ordered InP0.5Sb0.5 in R3m, rhombohedral, substitutional cadmium on the indium site (next to 1 P and 3 Sb), with 7.14% cadmium
functional: r2SCAN
density of states within about 0.4 eV of the Fermi level: 0.129 states/eV per atom

CoNiSi2 in P21, monoclinic, neutral nickel on the cobalt site, cell size N_atoms = 32
functional: r2SCAN
density of states within about 0.4 eV of the Fermi level: 0.337 states/eV per atom

Nb2C in P-3m1, trigonal, substitutional sulfur on the carbon site, with 11.1% sulfur
functional: PW91
density of states within about 0.4 eV of the Fermi level: 0.501 states/eV per atom

Sc3AlN in Pm-3m, cubic, neutral aluminum on the nitrogen site, cell size N_atoms = 40
functional: PBE
density of states within about 0.4 eV of the Fermi level: 0.468 states/eV per atom

CsCl-type CaTl, substitutional hafnium on the calcium site, with 3.12% hafnium
functional: r2SCAN
density of states within about 0.4 eV of the Fermi level: 0.479 states/eV per atom

NiCu2Zn in P4/mmm, tetragonal, neutral vacancy on the copper sublattice, cell size N_atoms = 32
functional: PBE
density of states within about 0.4 eV of the Fermi level: 0.339 states/eV per atom

ordered Hf0.6Ti0.4N in R-3m, rhombohedral, neutral vacancy on the hafnium sublattice (site 2 of 2), cell size N_atoms = 40
functional: r²SCAN+SOC
density of states within about 0.4 eV of the Fermi level: 0.336 states/eV per atom

Zr2CS MAX phase, neutral zirconium on the carbon site, cell size N_atoms = 32
functional: PBE
density of states within about 0.4 eV of the Fermi level: 0.332 states/eV per atom

fluorite-type NiSi2, substitutional copper on the nickel site, with 25% copper
functional: r2SCAN
density of states within about 0.4 eV of the Fermi level: 0.302 states/eV per atom

ordered Sn0.125Si0.875 in P3m1, trigonal, substitutional aluminum on the tin site, 1 of 4 replaced
functional: PBEsol
density of states within about 0.4 eV of the Fermi level: 0.084 states/eV per atom

IrCu5Al6 in Pmmm, orthorhombic, neutral vacancy on the copper sublattice (next to 8 Al), cell size N_atoms = 24
functional: LDA
density of states within about 0.4 eV of the Fermi level: 0.244 states/eV per atom

Ge2SbGaTe5 in P3m1, Si substituting for Sb, 1 in 4
functional: LDA
density of states within about 0.4 eV of the Fermi level: 0.356 states/eV per atom

ordered Hf0.8Zr0.2N in Immm, orthorhombic
functional: rSCAN
density of states within about 0.4 eV of the Fermi level: 0.288 states/eV per atom

TiSnS3Te in P3m1, trigonal, substitutional phosphorus on the sulfur site (site 3 of 3), -0.5% biaxial strain in the (0001) plane (indexed on the ordered cell), 16.7% P doping
functional: r2SCAN
density of states within about 0.4 eV of the Fermi level: 0.266 states/eV per atom

Mo2RuIrO8 in P2/m, monoclinic
functional: r2SCAN
density of states within about 0.4 eV of the Fermi level: 0.495 states/eV per atom

Ir6Pt in R-3m, rhombohedral, substitutional indium on the iridium site (site 1 of 3), with 4.17% indium
functional: PBE
density of states within about 0.4 eV of the Fermi level: 1.060 states/eV per atom

Cu in Fm-3m, cubic
functional: PBE
density of states within about 0.4 eV of the Fermi level: 0.334 states/eV per atom
Drude plasma energy (mean over directions): 8.914 eV
resistivity times mean free path, ρλ (mean over directions): 6.779 10⁻¹⁶ Ω m²
observed: plasma energy 9.3 eV (bulk)

delta-MoN in P63mc, hexagonal, neutral vacancy on the molybdenum sublattice (site 2 of 2), cell size N_atoms = 32
functional: r2SCAN
density of states within about 0.4 eV of the Fermi level: 0.400 states/eV per atom

Ta2NbC3 in I4/mmm, tetragonal, substitutional phosphorus on the carbon site (next to 4 Nb and 2 Ta), 1 of 15 replaced
functional: LDA
density of states within about 0.4 eV of the Fermi level: 0.334 states/eV per atom

Mo3Ru5 in Pmm2, orthorhombic, +3% biaxial epitaxial strain on (001), i.e. {10-10} referred to the hexagonal parent cell
functional: PBE
density of states within about 0.4 eV of the Fermi level: 1.050 states/eV per atom

BaSrSi4 in P-3m1, In substituting for Si (site 1 of 2), 1 in 16
functional: r2SCAN
density of states within about 0.4 eV of the Fermi level: 0.283 states/eV per atom

HfNbN2 in P-3m1, trigonal
functional: LDA
density of states within about 0.4 eV of the Fermi level: 0.272 states/eV per atom

TiSnS2Se2 in P3m1
functional: WC
density of states within about 0.4 eV of the Fermi level: 0.179 states/eV per atom

SnPtSe4 in P-3m1
functional: PBE+D3(BJ)
density of states within about 0.4 eV of the Fermi level: 0.214 states/eV per atom